Crystal  Space group  System  Functional  Result
(1 0 1) Mg$_2$TiAu$_3$ surface  P4/mmm, No. 123  t$_{film}$ = 12.1 Å  r²SCAN  N(E) within ~0.2 eV of E$_F$ 0.530 states/eV per atom; spin polarisation near the Fermi level 16.95 %; largest local magnetic moment (spin contribution) 1.057 μ_B
Sc$_3$PdO  I4/mcm, No. 140  -  HSE06  N(E) within ~0.2 eV of E$_F$ 0.579 states/eV per atom